DFT results

We ran N12 on a Mg-for-S substitution (site 1 of 3) in triclinic C3Cu2S3 in P-1 (site fraction 1/12) and found that its density of states within about 0.4 eV of the Fermi level is 0.178 states/eV per atom.

We ran SCAN+rVV10 on Ta15GeCo8 in Imm2 (remark: doubtful: the average over energy may be far from the value at the Fermi level itself, and can even change the other way) and found that its density of states within about 0.4 eV of the Fermi level is 0.870 states/eV per atom.

When a Sn-for-W substitution in hexagonal MnN2W in P63/mmc (site fraction 1/8) is calculated with DFT (PBEsol), the substitution energy is 4.90 eV.

When Ni2GaGeO6 in R3 is calculated with hybrid DFT (HSE06), the density of states within about 0.4 eV of the Fermi level is 0.162 states/eV per atom, the spin polarisation near the Fermi level is 100 % and the largest spin moment on one atom is 1.525 μB.